[r2SCAN] Ni₄SrSi [Cmmm]: net magnetization = 0.00 Bohr magnetons per atom
[PBEsol] LuCoC [P42/mmc] (remark: the magnetic order is undecided): net magnetization = 0.00 Bohr magnetons per atom